According to r²SCAN, ZrNiCuZn intermetallic in F-43m has a theoretical density of 8.118 g cm⁻³, a mean nearest-neighbour (NN) spacing of 2.646 Å, a unit cell dimension a of 6.111 Å and a mean Zr-site bond distance (CN = 8) of 2.646 Å.